DFT results

Formula & System & Method & Remark & Result \\
\hline
copper at the coincidence-lattice interface between the (110) face of Mo and the (001) face of TiN & one solute atom per 0.84 nm², matched at 12:10 surface cells, rotated by 26.2°, TiN strained by -1.9% and -4.1% & r2SCAN & not checked against measurements; an idealized interface, with no sites tried inside the TiN; the fracture surfaces are metastable & ΔE_seg (free surface) for a solute moving from a bulk Mo substitutional site onto the TiN fracture surface, negative if bound 1.14 eV \\
Ag impurity at the bcc Mo Σ7 (321)[-111] symmetric tilt GB & one solute atom per 0.93 nm² & r2SCAN & not checked against measurements & FS segregation energy with the solute staying at the site exposed by cleavage, substitutional site in bulk Mo as zero (negative = bound) -1.43 eV \\
manganese at the coincidence-lattice interface of molybdenum (110) with the (0001) face of β-phase Si3N4 & one solute atom per 1.05 nm², matched at 15:2 surface cells, rotated by 19.5°, Si3N4 strained by 3.6% and 1.5% & r2SCAN & not checked against measurements; an idealized interface, with no sites tried inside the Si3N4; the fracture surfaces are metastable & surface segregation energy E_seg^surf relative to substitution in bulk Mo, solute on the Mo fracture surface (negative if bound) -0.66 eV \\
P at the coincidence interface of Mo(110) with Ta-terminated WC-type TaN(0001) & one solute atom per 1.05 nm², matched at 15:14 surface cells, rotated by 0.4°, TaN strained by 1.4% and -0.7% & r2SCAN & not checked against measurements; an idealized interface, with no sites tried inside the TaN; the host has moments that may be an artifact & surface segregation energy E_seg^surf relative to substitution in bulk Mo, solute on the Mo fracture surface (negative if bound) -2.48 eV \\